| Formula | Case | Functional | Remark | Thermodynamically stable charge state with E$_{F}$ at the 4H-SiC valence band maximum [e] | Stable charge state at the CBM of 4H-SiC [e] |
|---|---|---|---|---|---|
| interstitial hydrogen close to the interface of SiO$_{2}$ with the (1$\bar{1}$00) face of 4H-SiC | 2.9 Å into the 4H-SiC from interface 1, bonded to 1 C + 1 Si at charge +1, bonded to 3 Si at charge -1 | HSE06 | one site in one model; shallow levels aren't counted; its depth differs with its charge | 1 | -1 |